We ran rev-vdW-DF2 on CuPt3 (P4/mmm, #123) and found that its mean atomic volume is 14.5 Å³/atom.
When InAuTe2 (P1, #1) (+0.8% biaxial strain in the (001) plane) is calculated with r²SCAN, the mean atomic volume is 32.9 Å³/atom.
When Hg3Se2Te (C222, #21) is calculated with GGA-PBEsol (remark: without LO-TO splitting), the ω_max(Γ) is 166 cm⁻¹.
We ran optPBE-vdW on CBiO3 (R-3m, #166) and found that its formation energy from the elements is -1.38 eV per atom.